Compound  Space group  Case  Method  Remark  Highest zone-center phonon frequency [cm-1]
tetragonal LuSb2O4Cl  No. 123  -  PET-OMat-S+D3(BJ) (machine-learned potential)  without LO-TO splitting  557
alpha-ditantalum carbide  -  -  vdW-DF-C09  without LO-TO splitting  667
Zr2CuGe  P4/mmm  on the lattice of Ti2CuGe  r2SCAN  without LO-TO splitting  322
hexagonal Mo3Rh2Ni  No. 187  -  HSE06  without LO-TO splitting  248